According to r2SCAN+rVV10, an N atom (bonded to H and 2 C, and to Hf of the surface) of intact adsorbed HNMe2 on clean (001) face of HfO2 in the monoclinic phase (surface coverage 0.95 nm⁻²) (remark: the surface is metastable, as it has a lower form) has a d(N–H) of 1.02 angstrom, a shortest N-C bond distance of 1.47 angstrom, a largest bonded N–C distance of 1.48 angstrom, a nitrogen–hafnium bond distance to the surface of 2.33 angstrom and a height relative to the topmost heavy atom of the surface before adsorption of 1.5 angstrom. According to r2SCAN+rVV10, an N atom (bonded to 2 H and N, and to Ta of the surface; one of 2 alike) of intact adsorbed N2H4 on TaN(100) (cubic, clean, distorted) (surface coverage 0.65 nm⁻²) (remark: the thin slab distorts; the surface is metastable, as it has a lower form) has a d(N–H) of 1.02 angstrom, a N-N bond distance of 1.47 angstrom, a nitrogen–tantalum bond distance to the surface of 2.36 angstrom and a height relative to the topmost heavy atom of the surface before adsorption of 1.6 angstrom. At the r2SCAN+rVV10 level, an N atom (in NH; bonded to H, and to 2 Ge of the surface) of reacted NH (inserted into a surface Ge-Ge bond) on clean (100) surface of germanium with p(2×2) ordering of buckled dimers (surface coverage 0.78 nm⁻²) (remark: other products may be lower) shows a d(N–H) of 1.02 angstrom, a length of the shortest bond from nitrogen to surface germanium of 1.81 angstrom, a largest N(adsorbate)–Ge(surface) bond distance of 1.95 angstrom and a height relative to the topmost heavy atom of the surface before adsorption of 0.4 angstrom. At the r2SCAN+rVV10 level, an N atom (bonded to H, C and Si, and to Si of the surface) of intact adsorbed SiH2(NHtBu)2 on bare NiSi (010) substrate (Pnma axes, b < a, c) (surface coverage 0.44 nm⁻²) (remark: the thin slab distorts; the surface is metastable, as it has a lower form) shows a d(N–H) of 1.03 angstrom, a d(N–C) of 1.53 angstrom, a d(N–Si) of 1.89 angstrom, a nitrogen–silicon bond distance to the surface of 1.96 angstrom and a height relative to the topmost heavy atom of the surface before adsorption of 1.8 angstrom. According to r2SCAN+rVV10, an N atom (in F4H3N2W; bonded to H, N and W; donating an H bond to O) of the adsorbed product of the step O-WF5* + N2H4 → O-WF4(NHNH2)* + HF (earlier: WF6 binds at O-H and loses F as HF) on α-cristobalite SiO2(101) slab with single (Q3) silanols at a coverage of 4.9 nm⁻² (surface coverage 0.61 nm⁻²) (remark: the product may have lower forms) has a d(N–H) of 1.02 angstrom, a N-N bond distance of 1.39 angstrom, a d(N–W) of 1.94 angstrom, a H-to-acceptor separation in the H bond donated to oxygen of 2.09 angstrom and a height relative to the topmost heavy atom of the surface before adsorption of 1.7 angstrom. According to r2SCAN+rVV10, an N atom (bonded to 2 H and C, and to La of the surface; donating 2 H bonds to O) of intact adsorbed aniline on bare hexagonal La2O3(0001) (coverage 0.83 per nm²) has a d(N–H) of 1.02 angstrom, a d(N–C) of 1.38 angstrom, a nitrogen–lanthanum bond distance to the surface of 2.97 angstrom, a H···O length of the shortest donated hydrogen bond of 2.15 angstrom and a height relative to the topmost heavy atom of the surface before adsorption of 2.3 angstrom.